DFT results

Al5N3PSb in R3m, no. 160, on the lattice of Al5N3PAs; hybrid DFT (HSE06); DOS within ~0.2 eV of EF: 0.124 states/eV per atom
SnSb3 in R-3m, -1% uniaxial strain along [11-20]; TASK; DOS within ~0.2 eV of EF: 0.254 states/eV per atom
Mo2ZnC in R-3m, on the lattice of Cr2ZnC; vdW-DF; DOS within ~0.2 eV of EF: 0.626 states/eV per atom; mean magnitude of the group velocity on the Fermi surface: 4.179 10⁵ m/s
Np in P4/nmm, no. 129, +2.4% biaxial strain in the (001) plane; SOGGA11; DOS within ~0.2 eV of EF: 2.374 states/eV per atom; mean magnitude of the group velocity on the Fermi surface: 1.896 10⁵ m/s; E(ε) − E(0): 30.25 meV atom⁻¹; avg. in-plane stress (+ = tension): 10.02 GPa
ZrCo2Si2 in I4/mmm, no. 139, -3% uniaxial strain along [100]; hybrid DFT (HSE06); DOS within ~0.2 eV of EF: 0.283 states/eV per atom
Cd5S2SeTe2 in I4mm, no. 107, at 2 GPa; LAK; DOS within ~0.2 eV of EF: 0.098 states/eV per atom
UFeS3 in Cmcm; DFT (LDA); DOS within ~0.2 eV of EF: 1.417 states/eV per atom; electron spin polarization in an energy window around EF: 84.14 %; maximum spin magnetic moment on a single atom: 1.576 μB
RuNiPtAl in F-43m; SOGGA; DOS within ~0.2 eV of EF: 1.434 states/eV per atom; mean magnitude of the group velocity on the Fermi surface: 1.645 10⁵ m/s
Ag7Pb in Fm-3m; DFT (PBEsol); DOS within ~0.2 eV of EF: 0.280 states/eV per atom
Zr4PSe5 in C2/m, no. 12, +0.8% biaxial strain in the (001) plane; r2SCAN+D3(BJ)-ATM+SOC; DOS within ~0.2 eV of EF: 0.332 states/eV per atom
Ta2AlC in P63/mmc, at 15 GPa; DFT (LDA); DOS within ~0.2 eV of EF: 0.310 states/eV per atom
Sn3PbMg4Ba2 in P-4m2, no. 115, on the lattice of Ba2Mg4GaSn3; DFT (PBEsol); DOS within ~0.2 eV of EF: 0.180 states/eV per atom